Computed values

r²SCAN predicts that Ba₃MoO₆ (P1) has a volume of 16.2 Å³/atom.
r²SCAN gives LuZnBe(PO₄)F₄ (Pmma) a volume of 10.8 Å³/atom.